Calculated properties

* Ni8Zn5B4 in No. 65: GGA-PBE maximum site-projected spin moment 0.000 μB
* ZnPbSi in No. 194: GGA-PBEsol minimum optical phonon frequency ω_min at the Γ point (imaginary modes negative) -36.85 cm-1
* Hf3CrN4 in No. 12, same cell size and shape as Ti3CrN4: optB86b-vdW net spin moment 0.10 μB/atom
* MgCd2ZnSe4 in P3m1: GGA-PBEsol volumetric mass density 5.004 g/cm³, mean distance to the closest neighbouring atom 2.544 angstrom, unit-cell edge length a 4.191 angstrom, unit cell dimension c 13.75 angstrom, mean Se-site bond distance (CN = 4) 2.572 angstrom
* GdCr4Cu3O12 in No. 71: PBE+U unit-cell edge length a 7.392 angstrom, unit-cell parameter b 7.410 angstrom, unit cell dimension c 7.416 angstrom
* B5P3As2 in R3m, +1.5% uniaxial strain along [0001]: GFN1-xTB (tight binding) strain energy 2.995 meV per atom, axial stress under uniaxial loading (tensile positive) 5.120 GPa
* Mo4SSeTe6 in No. 6, ε_[010] = +0.5%, uniaxial: r2SCAN+D3(BJ) unit-cell edge length a 5.981 angstrom, unit-cell parameter b 3.474 angstrom, unit cell dimension c 13.73 angstrom, volumetric mass density 7.338 g/cm³, mean distance to the closest neighbouring atom 2.627 angstrom, shortest Mo nearest-neighbour distance 2.430 angstrom
* CoAg2Al5 in No. 164, +1.6% uniaxial deformation along [0001], cell otherwise fixed: EAM (force field) (remark: doubtful: it relaxed to a cell whose proportions differ from the given one's by over 8%) strain energy 1.422 meV per atom, axial stress under uniaxial loading (tensile positive) 1.752 GPa
* L21 AuAgZn2: r²SCAN minimum optical phonon frequency ω_min at the Γ point (imaginary modes negative) 96.57 cm-1
* CdZnSSe in No. 160: vdW-DF-cx electron effective mass 0.11 m_e
* In3Ga5Se6S2 in P3m1, +2% biaxial strain in the (0001) plane, other dimensions held: rev-vdW-DF2 calculated minimum direct band gap 0.276 eV
* InSnO3Br in No. 47, (001)-plane biaxial strain: +2.4%: GGA-PBEsol mean in-plane normal stress in the tension-positive convention 6.184 GPa